Calculated properties

| crystal | case | theory | remark | result |
|---|---|---|---|---|
| HfSiO4 (amorphous) | reaction Si-O + H2O → Si-OH + H-O of one molecule with one Si-O bond, at one 1.65 Å bond picked for a low transition state, with the attacked Si bonded to 4 O, and the leaving O to 1 Si and 2 Hf at angles of 102° and 127° to the bond | PBE0-D3(BJ) on r2SCAN+rVV10 geometries | not checked against measurements; a learned potential made the glass; other bonds change too; the search is unsure in glasses with a metal | ΔE(free molecule + empty glass → pre-reaction complex) -0.53 eV |
| a-SiC:H (42 at.% H, Si40C44H60) | reaction Si-H + HCl → Si-Cl + H2 of one molecule with one Si-H bond, at one 1.51 Å bond picked as typical, with the attacked Si bonded to 1 H and 3 C, and the leaving H to 1 Si | r2SCAN on r2SCAN+rVV10 geometries | the same calculation in r2SCAN+rVV10 missed its lab check on reaction energies; the glass is a bond-switching model | E_products − E_reactants (free molecule and empty glass as reactants, byproduct removed to the gas phase) -0.02 eV |
| a 5-atom Pd cluster on bare TiN(100) | lowest form found, unreacted with the surface | r2SCAN+rVV10 | this method missed its lab check; this method wrongly makes the bulk metal magnetic | energy per metal atom referenced to the bulk phase of the metal 0.85 eV |
| lanthanum-doped wurtzite Al0.75Sc0.25N (16.7% of cation sites) | (0001) film at +3% biaxial strain, one quasi-random Al28Sc12La8N48 cell, single domain | r2SCAN+rVV10 | this method missed its lab check | d33,f (clamped film, out-of-plane) 14.71 pm/V |
| CoO + Br⁻ channel of DEA to gaseous CoOBr | - | B2GP-PLYP-D3(BJ)//ωB97X-D3(BJ) | not checked against measurements; spin-contaminated | reaction threshold energy from thermochemistry at 0 K 0.92 eV |
| a-InGaZnO4 | O atom (bonded to 2 In and 2 Zn; to 1 In and 2 Zn without the defect; 2.72 Å from the defect) at interstitial H (charge -1; as a hydroxyl; nearest metals Zn at 2.1 Å, Ga at 2.4 Å, In at 2.5 Å, Zn at 2.6 Å and Zn at 2.7 Å) | r²SCAN | not checked against measurements; a learned potential made the glass; metals trap two of the electrons, and in HSE06 such forms are almost never as stable as charge +1; includes a lasting rearrangement of the glass; without the cell's charged background, about 0.2 eV higher per unit of positive charge; with the core hole its sign may differ | ΔE_B(O 1s, initial state) with respect to the pristine-film O average 0.26 eV; initial-state chemical shift of the O 1s XPS binding energy from the same atom's defect-free value 1.02 eV |
| amorphous-like RuO2 layer on Ru(0001) with 3.8 surface OH per nm² (modelling Ru's native oxide) | reaction Hf(NMe2)4 → C8H23HfN4* + H* (by C-H scission; Hf(NMe2)4 = tetrakis(dimethylamido)hafnium) at a full inhibitor layer of aniline (bound by aniline + OH* → C6H6N* + H2O; 3.8 per nm²), less one molecule per cell,, 1.57 nm² cell, gas at 10 Pa | transition-state theory on rev-vdW-DF2//r2SCAN+rVV10 | not checked against measurements; its electronic state is in doubt; one patch of a glass that a learned potential made; with estimated vibrations | log10 of the forward rate constant from the adsorbed state (s⁻¹) at 250 °C 3.5 |
| cleavage of SiH3N(CH3)2* into N(CH3)2* and SiH3* on δ-Ni2Si(100) terminated by Ni (axis convention b < a < c) | - | rev-vdW-DF2 | not checked against measurements | reaction energy E_rxn, non-interacting separate adsorbates -0.28 eV |
| amorphous Ta2O5 surface with an OH density of 4.7 nm⁻² | reaction O-H* + Hf(NMe2)4 → O-Hf(NMe2)3* + HNMe2 (Hf(NMe2)4 = tetrakis(dimethylamido)hafnium) at a full inhibitor layer of acetylacetone (enol) (bound by Hacac + OH* → C5H7O2* + H2O; 3.1 per nm²), 1.27 nm² cell | HSE06-D3(BJ)//r2SCAN+rVV10 | not checked against measurements; one patch of a glass that a learned potential made; the separated products may be too high; the slab has a lower form | reaction energy between isolated reactants and isolated products -1.66 eV |
| gas-phase reaction HfI4 + Si(OCH3)(OSiH3)3 → Hf(OSi(OSiH3)3)I3 + CH3I | second reactant: a molecular model of a methoxy group; surface modeled: silica | PBE0-D3(BJ)//ωB97X-D3(BJ) | not checked against measurements | Δ_rH(298 K) -72.0 kJ mol⁻¹ |
| a-HfO2 with 6.7 F/nm² | reaction MoF6 → MoF5* + F* (with one of the surface's O pulled off it and onto the Mo in the product's settled form), 1.19 nm² cell | HSE06-D3(BJ)//r2SCAN+rVV10 | r2SCAN+rVV10 missed its lab check on barriers; one patch of a glass that a learned potential made; the slab has a lower form | saddle-point energy relative to the isolated reactants -1.42 eV |
| the Σ29 (423)[11-2] symmetric tilt grain boundary in CsCl-type NiAl | - | r²SCAN | not checked against measurements | interfacial work of separation 3.08 J/m² |